First-principles data

At the r²SCAN level, Y₂B₄C (space group Immm, No. 71) shows an electric field gradient Vzz at Y of 4.94 ×10²¹ V/m², a quadrupole asymmetry parameter for yttrium of 0.93, an electric field gradient Vzz at C of -1.94 ×10²¹ V/m² and a quadrupole asymmetry parameter for carbon of 0.83.
At the r²SCAN level, Cu₄Zn₃Ga₂ (space group R-3m, No. 166) shows an electric field gradient Vzz at Ga of -5.74 ×10²¹ V/m², a quadrupole asymmetry parameter for gallium of 0.00, an absolute value of eQV_zz/h at the gallium nucleus of 23.7 MHz and a highest NQR transition frequency for Ga of 11.9 MHz.